Simulation summary

formula	system	theory	remark	result
one arsenic atom incorporated on the iridium sublattice of IrSi at 3.5 Å below the silicon-terminated (011) face	shortest axis b, longest axis c	rev-vdW-DF2	a whole plane shifted sideways, so it may depend on the slab's size	height of As above the clean surface's top atoms -3.31 Å; displacement of As from the lattice site 0.38 Å; distance from As to the nearest Si 2.52 Å; distance from As to the nearest Ir 2.55 Å; Bader charge of As -0.03 e; largest displacement of a host atom 0.51 Å
substitutional As at a site 2.4 Å below the Al(111) surface	-	rev-vdW-DF2	-	height of As above the clean surface's top atoms -2.41 Å; displacement of As from the lattice site 0.02 Å; distance from As to the nearest Al 2.85 Å; Bader charge of As -1.30 e; largest displacement of a host atom 0.05 Å